SiMe3(NMe2) adsorbed on amorphous InGaZnO4 with 6.9 OH per nm² (non-dissociative adsorption, θ = 0.86 nm⁻²) was studied in r2SCAN+rVV10 (remark: one small patch, and a learned potential made the glass; the surface is metastable, as it has a lower form), where its deformation energy of the surface equals 0.29 eV, its deformation energy of the adsorbate equals 0.10 eV, its interaction energy of the deformed adsorbate and surface equals -1.40 eV and its nonlocal dispersion term of the adsorption energy equals -0.52 eV.

the Rh(111) surface reaction C4(star, ad) → CCC(ad) + C(ad) (star-C4: three bare carbon atoms around a fourth) was studied in optB88-vdW//rev-vdW-DF2 (remark: not checked against measurements), where its reaction energy (each species adsorbed separately) equals -0.66 eV.